Computed values

Compound; Symmetry; Case; Theory; Average volume per atom [Å³/atom]
TaCoAl₂; Fmmm, no. 69; under uniaxial strain of +0.8% in the [010] direction; PET-OMat-S (machine-learned potential); 14.8
HfNbSi₂C₄; P3m1, no. 156; under uniaxial strain of -0.75% in the [0001] direction; DFT (PBEsol); 12.5